At the optB88-vdW//rev-vdW-DF2 level, the reaction Al(CH3CH(CH2)CH3)2* → Al(CH3CH(CH2)CH3)* + CH3CH(CH2)CH3* on Al/Ir-terminated IrAl(110) (remark: the same calculation in rev-vdW-DF2 missed its lab check) shows an activation energy from the adsorbed reactant of 0.52 eV.
At the r2SCAN+rVV10//rev-vdW-DF2 level, Rh–F bond scission of RhF* to Rh* + F* over Rh(111) (remark: the same calculation in rev-vdW-DF2 missed its lab check; the slab's lower magnetic state isn't used) shows an activation energy from the adsorbed reactant of 0.70 eV.
At the r2SCAN+rVV10//rev-vdW-DF2 level, the reaction C2H4* → CH2CH* + H* on Mo(110) (remark: the same calculation in rev-vdW-DF2 missed its lab check) shows an activation energy from the adsorbed reactant of 0.47 eV and a transition-state energy referenced to the vapour-phase reactant of -1.57 eV.
At the RPBE//rev-vdW-DF2 level, amidinate transfer from Al(Me-amd)Cl* to the Al/Sc-terminated Al$_3$Sc(111) surface to give AlCl* and Me-amd* (Me-amd: N,N'-dimethylacetamidinate) (remark: the top lies below the separated reactants or products) shows an activation energy from the adsorbed reactant of 0.61 eV.
According to optB88-vdW//rev-vdW-DF2, decomposition of adsorbed CCO to adsorbed CO and adsorbed atomic carbon on the Ni(111) surface (remark: the same calculation in rev-vdW-DF2 missed its lab check) has an activation energy from the adsorbed reactant of 0.98 eV.
According to optB88-vdW//rev-vdW-DF2, the reaction Ir(MeCp)(cod)* → Ir(cod)* + (MeCp)* on Ir(111) precovered with 0.6 (MeCp) per nm² (1.61 nm² cell, cod: 1,5-cyclooctadiene) (remark: the same calculation in rev-vdW-DF2 missed its lab check on clean surfaces' barriers; the saddle is mainly another motion than the bond's breaking) has an activation energy from the adsorbed reactant of 1.15 eV.
According to rev-vdW-DF2, the reaction Rh(CH3CH(CH2)CH3)F3* → RhF3* + CH3CH(CH2)CH3* on Al/Rh-terminated RhAl(110) (remark: this method missed its lab check; an earlier saddle may be higher) has an activation energy from the adsorbed reactant of 1.16 eV.
At the optB88-vdW//rev-vdW-DF2 level, RuF5(a) → RuF4(a) + F(a) on the (110) face of CsCl-prototype RuSi terminated by both Ru and Si (remark: the same calculation in rev-vdW-DF2 missed its lab check) shows an activation energy from the adsorbed reactant of 0.89 eV and a transition-state energy referenced to the vapour-phase reactant of -3.78 eV.
According to rev-vdW-DF2, the formation of MoO$_2$(HCl)N* from MoO$_2$(NH)Cl* on the Mo/N-terminated (001) surface of β-Mo$_2$N (remark: this method missed its lab check; the program warned about an electronic state) has an activation energy from the adsorbed reactant of 2.33 eV.
At the r2SCAN+rVV10//rev-vdW-DF2 level, the reaction SiHI* → SiH* + I* on Si-terminated TiSi(210) (axes b < c < a) (remark: the same calculation in rev-vdW-DF2 missed its lab check; the saddle has no imaginary mode on a rigid slab) shows an activation energy from the adsorbed reactant of 0.27 eV.
According to r2SCAN+rVV10//rev-vdW-DF2, the surface reaction PF$_3$_ads → PF$_2$_ads + F_ads on NiSi(111), Ni/Si termination (remark: the same calculation in rev-vdW-DF2 missed its lab check) has an activation energy from the adsorbed reactant of 0.76 eV and a transition-state energy referenced to the vapour-phase reactant of -0.39 eV.
According to RPBE//rev-vdW-DF2, the decomposition of CH$_2$OH* into HCHO* and H* over Si/Ti-terminated TiSi$_2$(131) in the C54 phase (lattice constants ordered a < b < c) has an activation energy from the adsorbed reactant of 0.54 eV.
At the RPBE//rev-vdW-DF2 level, dissociative splitting of H$_2$(ads) to 2 H(ads) over Si-terminated Mo$_3$Si (110) (remark: the top lies below the separated reactants or products) shows an activation energy from the adsorbed reactant of 0.25 eV and a transition-state energy referenced to the vapour-phase reactant of 0.09 eV.
According to optB88-vdW//rev-vdW-DF2, the reaction SiH2N(C(CH3)(NCH3))(CH3)* → SiHN(C(CH3)(NCH3))(CH3)* + H* on Si-terminated MnP-type RhSi(011) (axes b < a < c) (remark: the same calculation in rev-vdW-DF2 missed its lab check) has an activation energy from the adsorbed reactant of 0.19 eV.
According to optB88-vdW//rev-vdW-DF2, the surface reaction AlH(CH$_3$)$_2$(a) → AlH(CH$_3$)(a) + CH$_3$(a) on Al-terminated θ-CuAl$_2$(001) prefunctionalized with 2.2 acac groups/nm² (1.83 nm² cell, acac: acetylacetonate) (remark: the same calculation in rev-vdW-DF2 missed its lab check on clean surfaces' barriers; the surface itself rearranges; the layer rearranges into a lower form than its reference; the layer has a lower arrangement that the search missed; counts from the reactant's rearranged layer) has an activation energy from the adsorbed reactant of 0.02 eV.
According to rev-vdW-DF2, the reaction Si(CH3)2(OC(CF3)(CHC(CF3)(O)))* → Si(CH3)(OC(CF3)(CHC(CF3)(O)))* + CH3* on Ru(0001) (remark: this method missed its lab check) has an activation energy from the adsorbed reactant of 0.27 eV.
At the rev-vdW-DF2 level, the decomposition of the TiI adsorbate to Ti and I adatoms on aluminum-terminated Al$_3$Ti(110) (remark: this method missed its lab check) shows an activation energy from the adsorbed reactant of 0.85 eV.
At the RPBE//rev-vdW-DF2 level, the reaction Pt(CH3)2(Cp)* → Pt(CH3)2* + (Cp)* on Si-terminated PtSi(011) (axes b < a < c) (remark: the barrier may be far too high, as the path may not begin at the reactant's lowest pose) shows an activation energy from the adsorbed reactant of 0.09 eV.
According to rev-vdW-DF2, loss of one F atom from adsorbed SiFCH3 to the surface, forming SiCH3* and F*, on Si-terminated WSi2(112) in the tetragonal phase (remark: this method missed its lab check; the surface itself rearranges) has an activation energy from the adsorbed reactant of 0.68 eV.
According to optB88-vdW//rev-vdW-DF2, the reaction TaHCp2* → TaCp2* + H* on Si-terminated TaSi2(10-12) (remark: the same calculation in rev-vdW-DF2 missed its lab check; the barrier may be too low, as DFT didn't follow the whole path; the barrier may be far too high, as the path may not begin at the reactant's lowest pose) has an activation energy from the adsorbed reactant of 1.05 eV.
At the r2SCAN+rVV10//rev-vdW-DF2 level, the dissociation step *Al(CH$_2$CHCH$_2$)(C$_2$H$_5$)$_2$ → *Al(C$_2$H$_5$)$_2$ + *CH$_2$CHCH$_2$ on the (110) facet of CoAl terminated by both Al and Co (remark: the same calculation in rev-vdW-DF2 missed its lab check; a bond is so stretched that an adsorbate may be little more than its pieces; the saddle has no imaginary mode on a rigid slab; the slab's lower magnetic state isn't used) shows an activation energy from the adsorbed reactant of 0.13 eV.
At the r2SCAN+rVV10//rev-vdW-DF2 level, the reaction cyclo[CH(SiCl2)CHCHCHCH]* → (Cp)* + SiCl2* on Co/Si-terminated CoSi(100) (remark: the same calculation in rev-vdW-DF2 missed its lab check; the slab's lower magnetic state isn't used) shows an activation energy from the adsorbed reactant of 0.70 eV.
At the RPBE//rev-vdW-DF2 level, the surface reaction NCH$_2$CH$_2$N_ads → NCH$_2$CHN_ads + H_ads on NiAl(110), Al/Ni termination shows an activation energy from the adsorbed reactant of 1.06 eV.
At the rev-vdW-DF2 level, CHCCHCC_ad → CCCHCC_ad + H_ad on the (010) facet of ScSi terminated by both Sc and Si (axis lengths c < a < b) (remark: this method missed its lab check) shows an activation energy from the adsorbed reactant of 0.92 eV.